compound & symmetry & case & method & remark & result \\
\hline
rhombohedral As$_3$B$_7$P$_2$Sb$_2$ & R3m & (11$\bar{2}$0)-plane biaxial strain: +2.4% & DFT-PBEsol & - & lowest ω$_{opt}$(Γ) (< 0 if imaginary) 62.63 1/cm \\
rhombohedral In$_2$O$_6$SnZn & R$\bar{3}$ & - & DFT-PBEsol & doubtful & average ε$_∞$ 4.933; orientation-averaged phonon thermal conductivity at 300 K 5.249 W/m-K; κ$_{ph}$(300 K) perpendicular to the c axis 5.269 W/m-K; c-axis κ$_{lat}$ at 300 K 5.208 W/m-K; average lattice thermal conductivity of the isotopically pure crystal at 300 K 5.269 W/m-K; static refractive index n(0) averaged over directions 2.221 \\
cubic CaIn$_3$Pd$_4$ & Im$\bar{3}$m & - & DFT (LDA) & - & theoretical electronic band gap 0.00 eV \\
rhombohedral Ag$_2$Cl$_6$GeSr & R3 & - & DFT-PBEsol & - & lowest ω$_{opt}$(Γ) (< 0 if imaginary) 39.64 1/cm; average ε$_∞$ 4.159; static refractive index n(0) averaged over directions 2.039; birefringence (n$_e$ − n$_o$) -0.029 \\
tetragonal AgMgRbTe$_2$ & I$\bar{4}$m2 & - & PET-OMAD-S+D3(BJ) (machine-learned potential) & - & K$_0$ 30 GPa \\
tetragonal AlGa$_2$Ir$_3$ & P4/mmm & (001)-plane biaxial strain: -0.75% & SevenNet-0 (machine-learned potential) & - & strain-induced change in total energy 0.479 meV/atom; direction-averaged in-plane stress σ$_{ip}$ (positive for tension) -0.699 GPa \\
BaAgSi6 & P4/mmm & - & DFT-HSE06 & doubtful & DOS within ~0.2 eV of E$_F$ 0.284 states/eV per atom \\
hexagonal B$_2$Ni & P6$_3$/mmc & - & DFT-PBEsol & - & volume per atom 7.9 Å3/atom \\
tetragonal Ag$_2$RhTi & I4/mmm & at 4.5 GPa & DFT (LDA) & - & volume per atom 14.5 Å3/atom \\
tetragonal MgO$_4$Te & I$\bar{4}$ & - & DFT-HSE06 & - & lowest ω$_{opt}$(Γ) (< 0 if imaginary) 85.53 1/cm \\
Ra2LaFeO6 & Fm-3m & - & DFT-PBEsol & not the ground state & lowest ω$_{opt}$(Γ) (< 0 if imaginary) 84.97 1/cm \\
trigonal CaCu$_2$Pb$_2$Sc & P$\bar{3}$m1 & - & PET-OMat-S (machine-learned potential) & - & volume per atom 22.5 Å3/atom \\